Calculations on a nanosheet of InSiTe3 with SCAN+rVV10 yield a CBM depth below vacuum of 4.4 eV.

With DFT-PBEsol, we obtain for the (11-20) face of HgIn4As4Se (R3m, No. 160) (4.3 Å slab) a CBM depth below vacuum of 3.7 eV.

Calculations on the (010) face of Cd4HgS3Te2 (Cm, No. 8) (4.3 Å slab) with SCAN+rVV10 yield a CBM depth below vacuum of 3.6 eV.

With r2SCAN+SOC, we obtain for the (110) face of In2HfCl2Br4 (C2/m, No. 12) (11.7 Å slab) a CBM depth below vacuum of 3.7 eV.